{"compound": "beta-silicon nitride", "system": "Ti_{Si} defect, direction-averaged, at a neutral defect density of 1e20 cm^-3", "method": "PBEsol (partly with r²SCAN force constants) + T-matrix and Boltzmann transport", "remark": "the same calculation in r2SCAN missed its lab check; this method makes the pure crystal's conductivity far too high", "Δ(1/κ) at 300 K [m K/kW]": 5.2}